{"formula": "face-centered cubic copper (001) surface", "case": "21.7 Å film", "xc": "rVV10", "density of states N(E) averaged over approximately E_F ± 0.2 eV [states/eV per atom]": 0.301}
{"formula": "CdHgSe2", "sg": "P3m1", "xc": "GGA-PBE", "cell parameter a [angstrom]": 4.413, "c lattice constant [angstrom]": 7.202}
{"formula": "dichromium trisulfide (Cr2S3)", "sg": "No. 148", "case": "neutral boron interstitial (B_{i}), 30-atom cell", "xc": "GGA-PBEsol", "remark": "doubtful: the moment doesn't fit the electron count, so bands are partly filled on this k-mesh", "calculated energy gap between occupied and unoccupied states [eV]": 0.000}
{"formula": "Na2Sr2CS", "sg": "No. 174", "case": "neutral vacant sodium site (VNa) (6-fold site), 36-atom cell", "xc": "GGA-PBEsol", "average outward displacement of the defect's nearest neighbors [angstrom]": 0.014, "maximum host-atom displacement [angstrom]": 0.303}
{"formula": "CuAgBr2 (11-20) surface", "sg": "No. 160", "case": "8.1 Å film", "xc": "PBE+D3(BJ)", "CBM depth below vacuum [eV]": 4.26}
{"formula": "TiTaSi4", "sg": "No. 38", "case": "neutral antisite tantalum on the titanium sublattice (TaTi), 30-atom cell", "xc": "r²SCAN", "density of states N(E) averaged over approximately E_F ± 0.4 eV [states/eV per atom]": 0.394}
{"formula": "Sc3Ga2N5", "sg": "I4/mmm", "case": "(110) surface, 8.8 Å film", "xc": "GGA-PBEsol", "E_vac − E_VBM [eV]": 3.95}
{"formula": "lithium tantalate (LiTaO3)", "sg": "No. 63", "case": "fluorine on the oxygen site (FO) (next to 2 Li and 1 Ta), 16.7% F", "xc": "HSE", "remark": "doubtful", "net spin magnetization integrated over the cell [μB]": 0.311, "highest spin magnetic moment among all atomic sites [μB]": 0.112}
{"formula": "GeSi3", "sg": "No. 160", "case": "neutral vacant silicon site (VSi) (next to 3 Ge and 1 Si), 28-atom cell", "xc": "r²SCAN", "remark": "doubtful", "net spin magnetization integrated over the cell [μB]": 0.222, "highest spin magnetic moment among all atomic sites [μB]": 0.105}
{"formula": "Nb6BiSb", "sg": "No. 200", "xc": "GGA-PBEsol", "cell parameter a [angstrom]": 5.267}
{"formula": "FeNiZnSn (110) surface", "sg": "No. 99", "case": "8.6 Å film", "xc": "GGA-PBE", "net magnetization [μ_B/atom]": 0.67}
{"formula": "AlGa2As3", "sg": "No. 119", "case": "neutral antisite aluminum on the gallium sublattice (AlGa), 54-atom cell", "xc": "HSEsol", "calculated widest DOS gap near the Fermi level E_F [eV]": 1.512, "calculated energy gap between occupied and unoccupied states [eV]": 1.512}